Calculated properties

Formula & Case & Method & Remark & Result \\
\hline
S-for-anion substituted P42/nmc Hf₀.₅Zr₀.₅O₂, 1.56% of the anion sites & no applied stress, one SQS realization with cell contents Hf₁₆Zr₁₆O₆₃S & DFT (PBEsol) & not checked against measurements; the tetragonal cell has distorted in this method & calculated bandgap (counting any defect levels) 3.41 eV \\
SiO2 on 4H-SiC(1-100) & O atom (bonded to 2 Si at 1.64 to 1.75 Å with an angle of 106°; 3.0 Å from the defect's centre; 2.1 Å into the amorphous SiO2 from the interface) at interstitial H (charge -1; 1.2 Å into the amorphous SiO2 from the interface) in a stack & r2SCAN ΔSCF on HSE06 geometries & atoms' shifts narrowly missed their lab check; one small model of the interface; its carriers may lie in a trap of the stack's own; atoms move off their sites; the H stays a proton, with its electrons on the stack's own atoms & O 1s binding energy shift with respect to the same atom without the defect -1.85 eV \\